La₂Ag₃CuSn₄ (space group P-4m2, tetragonal), Ag(Sn) (q = 0) (site 2 of 3), 30-atom cell by r²SCAN => average nearest-neighbor outward relaxation at the defect site 0.004 angstrom, displacement d_max of the most displaced host atom 0.131 angstrom
Ni₂InTe (space group Pbcm, orthorhombic), Te(In) (q = 0), 32-atom cell by r²SCAN => average nearest-neighbor outward relaxation at the defect site -0.080 angstrom, displacement d_max of the most displaced host atom 0.117 angstrom